Simulation summary

Formula	Space group	Method	Result
orthorhombic Rb₂HfSe₃ (rubidium hafnium selenide)	Cmc2₁	PBE	computed smallest direct band-gap energy Eg,dir 1.62 eV
tetragonal Ba₂Fe₃O₆Te	P4₂/mmc	r2SCAN	computed energy band gap 1.73 eV
hexagonal EuIr₂ intermetallic	P6₃/mmc	r2SCAN	B0 184 GPa
orthorhombic Tl₂NiCoCl₆ (thallium nickel cobalt chloride)	Pmc2₁	r2SCAN+U+rVV10	theoretical density 5.20 g/cm^3; E_hull (compound itself excluded from the hull) 3 meV per atom
monoclinic MnVO₃ (manganese vanadium oxide)	Cc	r2SCAN+U	computed energy band gap 0.74 eV
cubic ReBe₂₀B₂ (rhenium beryllium boride)	Fd3̄m	r2SCAN	B0 153 GPa
EuTiNbO6	P212121	r2SCAN	mean atomic volume 12.1 Å³ per atom
PHF2	Cmc21	r2SCAN+rVV10	heat of formation -1.54 eV/atom